the C interstitial at SiO2/4H-SiC interfaces on the two polar faces (4H-SiC(000-1)/a-SiO2, C face, interface 2, 2.2 Å into a-SiO2, with 2 O + 1 Si nearest neighbours in charge state +2 and 1 O + 2 Si in charge state -2) was studied in TASK (remark: one site in one model; a metastable level in HSE06; includes a wider rearrangement of the stack; the same calculation in HSE06 missed its lab check), where its Et − Ev (+1/0), 4H-SiC equals 0.50 eV.
SnO2 (P42/mnm) with Hf on 6.25% of the Sn sites (1.7×10²¹ cm⁻³) (periodic array of neutral dopants, at the undoped r2SCAN lattice, no spin-orbit coupling) was studied in TASK on r2SCAN geometries (remark: the same calculation in HSE06 missed its lab check), where its calculated energy gap change due to doping, between the band edges of host character equals 0.242 eV.
Methoxo(methyl)bis(methylcyclopentadienyl)hafnium adsorbed on a full inhibitor layer of pyridine (bound by pyridine → C5H4N* + ½ H2; 4.7 per nm²), less one molecule per cell, on bare copper(111) (supercell area of 1.48 nm²) was studied in transition-state theory on r2SCAN+rVV10 (remark: not checked against measurements; with estimated vibrations), where its Arrhenius activation energy for molecular desorption (250 °C) equals 0.89 eV, its log10(A_des / s⁻¹) for molecular desorption at 250 °C equals 18.8, its common logarithm of k_des in s⁻¹ for the molecularly adsorbed species leaving intact at 150 °C equals 8.1, its common logarithm of k_des in s⁻¹ for the molecularly adsorbed species leaving intact at 250 °C equals 10.2 and its common logarithm of k_des in s⁻¹ for the molecularly adsorbed species leaving intact at 350 °C equals 11.5.
Within DFT-r2SCAN, a Ga atom (bonded to 5 O; 3.81 Å from the defect) at interstitial H (charge -1; as H on metal; nearest metals Ga at 1.6 Å, Ga at 2.4 Å, Ga at 2.9 Å, Ga at 3.0 Å and Zn at 3.1 Å) in amorphous Ga-Zn-O with Ga:Zn = 5:1 (remark: not checked against measurements; a learned potential made the glass; usually not the lowest form at this charge; without the cell's charged background, about 0.2 eV higher per unit of positive charge; with the core hole its sign may differ) is found to have an initial-state Ga 1s core-level binding energy shift relative to the Ga average in the defect-free film of 0.02 eV and a Ga 1s BE shift (initial state only, same atom, defective minus pristine) of 0.01 eV.